Simulation summary

| Formula | System | Functional | Remark | Nuclear quadrupole coupling constant of ¹⁷O [MHz] |
|---|---|---|---|---|
| m-hafnium(IV) oxide | tin–oxygen complex (Sn_Hf–Oᵢ), charge +1, spin 1/2, about C1 symmetry, nucleus: O with 1 O at 1.37 Å and 2 Hf at 2.16 to 2.55 Å, part of the defect and with the most spin | r²SCAN on HSE06 geometries | the sign means little, as η is near 1 | 13.5 |